Simulation summary

We ran optB88-vdW//r²SCAN+rVV10 on the reaction N-H* + Hf(MeCp)2Me(OMe) → N-Hf(MeCp)2Me* + MeOH (Hf(MeCp)2Me(OMe) = methoxo(methyl)bis(methylcyclopentadienyl)hafnium) at a full inhibitor layer of acetylacetone (enol) (bound by Hacac + NH2* → C5H7O2* + NH3; 3.4 per nm²) on a-Si3N4 surface bearing 4.3 NH2 groups and 4.3 NH groups per nm² (supercell area of 1.16 nm²) (remark: not checked against measurements; from a constrained structure, not a true saddle; its edge-sharing tetrahedra may be unusually reactive; one patch of a glass that a learned potential made; the slab has a lower form) and found that its ΔE‡ relative to the separated reactants is 7.53 eV, its barrier height measured from the adsorbed state is 8.55 eV and its TS energy on the inhibited surface relative to that on the uninhibited surface, each at its best site is 7.77 eV.
We ran optB88-vdW//r²SCAN+rVV10 on the reaction [C5H14NSi]* + HfCp(NMe2)3 → NMe2* + [C5H14NSi]Hf(C5H5)(NMe2)2* (HfCp(NMe2)3 = (cyclopentadienyl)tris(dimethylamido)hafnium) at a full inhibitor layer of (dimethylamino)trimethylsilane (bound by SiMe3(NMe2) → SiC5H14N* + ½ H2; 2.0 per nm²) on clean (110) surface of tungsten (supercell area of 1.48 nm²) (remark: not checked against measurements; from a constrained structure, not a true saddle) and found that its ΔE‡ relative to the separated reactants is 2.20 eV and its barrier height measured from the adsorbed state is 3.11 eV.
When the reaction [C6H15O3Si]* + Ru(chd)(CO)3 → [C6H15O3Si]Ru(chd)(CO)2* + CO (Ru(chd)(CO)3 = tricarbonyl(1,3-cyclohexadiene)ruthenium) at a full inhibitor layer of trimethoxy(propyl)silane (bound by Si(nPr)(OMe)3 → SiC6H15O3* + ½ H2; 1.9 per nm²) on clean (0001) surface of ruthenium (supercell area of 1.57 nm²) is calculated with rev-vdW-DF2//r²SCAN+rVV10 (remark: not checked against measurements), the ΔE‡ relative to the separated reactants is 1.43 eV, the barrier height measured from the adsorbed state is 2.01 eV, the energy of the adsorbed products relative to the separated reactants is 1.19 eV and the ΔE_r for non-interacting reactants going to non-interacting products is 1.36 eV.
When the reaction Ru(tmm)(CO)3 → Ru(tmm)(CO)2* + CO (Ru(tmm)(CO)3 = tricarbonyl(trimethylenemethane)ruthenium) at a full inhibitor layer of HCOOH (bound by HCOOH + OH* → CHO2* + H2O; 1.4 per nm²), less one molecule per cell, on methylated amorphous SiO2 with 2.8 × 10¹⁴ Si-CH3/cm² and 1.4 × 10¹⁴ OH/cm² (SiOCH model) (supercell area of 1.45 nm²) is calculated with optB88-vdW//r²SCAN+rVV10 (remark: not checked against measurements; an unconfirmed saddle; one patch of a glass that a learned potential made; the slab may have a lower form), the ΔE‡ relative to the separated reactants is 1.03 eV, the barrier height measured from the adsorbed state is 1.71 eV and the TS energy on the inhibited surface relative to that on the uninhibited surface, each at its best site is 0.09 eV.